Computed values

We ran r2SCAN on a Ga atom (bonded to 4 O; 2.57 Å from the defect) at interstitial H (charge -1; as a hydroxyl; nearest metals Ga at 2.6 Å, In at 2.7 Å, In at 2.7 Å, In at 2.9 Å and Zn at 3.0 Å) in a-InGaZnO4 at a low density of 5.24 g/cm³ (remark: such values missed their lab check; a learned potential made the glass; metals trap two of the electrons, and in HSE06 such forms are almost never as stable as charge +1; includes a lasting rearrangement of the glass) and found that its ⁷¹Ga C_Q is -14.0 MHz and its asymmetry parameter of the nuclear quadrupole interaction is 0.27.
We ran r2SCAN on a Ga atom (neighbours O at 1.84, 1.92, 1.96 and 1.99 Å; H at 1.80 Å; nearest metal Zn at 2.87 Å; 1.8 Å from the defect) at an O vacancy holding one H (charge +1; as H on metal; the missing O was bonded to 2 In and 1 Ga; nearest metals Ga at 1.8 Å, In at 2.1 Å, In at 2.2 Å, Ga at 3.1 Å and Ga at 3.2 Å) in amorphous multicomponent oxide with In, Ga and Zn cations in a mole ratio of 1:3:2 (remark: such values missed their lab check; a learned potential made the glass) and found that its ⁷¹Ga C_Q is 7.9 MHz and its asymmetry parameter of the nuclear quadrupole interaction is 0.70.
We ran r2SCAN on a Ga atom (bonded to 5 O at 1.86 to 2.01 Å) in a-Ga2O3 (undefected host, quenched structure no. 4) (remark: such values missed their lab check; a learned potential made the glass; the sign means little, as η is near 1) and found that its ⁷¹Ga C_Q is -3.3 MHz and its asymmetry parameter of the nuclear quadrupole interaction is 0.99.
We ran r2SCAN on a Ga atom (bonded to 4 O; 3.57 Å from the defect) at an O vacancy (charge +2; the missing O was bonded to 3 Ga; nearest metals Ga at 2.0 Å, Ga at 2.2 Å, Ga at 2.4 Å, Zn at 3.1 Å and Ga at 3.1 Å) in amorphous Ga-Zn mixed oxide with a molar Ga-to-Zn ratio of 2:1 (remark: such values missed their lab check; a learned potential made the glass) and found that its ⁷¹Ga C_Q is 22.9 MHz and its asymmetry parameter of the nuclear quadrupole interaction is 0.37.